Computed values

When the reaction O-Al(iBu)2* + H2O → O-Al(iBu)(OH)* + isobutane (co-reactant's ligand exchange; following O-H* + Al(iBu)3 → O-Al(iBu)2* + isobutane; the grafted Al is bonded to one O and one OH of the surface) on α-cristobalite SiO₂(101) slab with 4.9 single Si–OH groups per square nanometer of surface (lateral cell size 1.63 nm²) is calculated with HSE06-D3(BJ)//r2SCAN+rVV10 with a ωB97M-V cluster correction (remark: r2SCAN+rVV10 missed its lab check on barriers), the ΔE‡ relative to the adsorbed reactants is 0.85 eV, the barrier height measured from the separated reactants is -0.04 eV and the reverse barrier height measured from the adsorbed product state is 1.35 eV.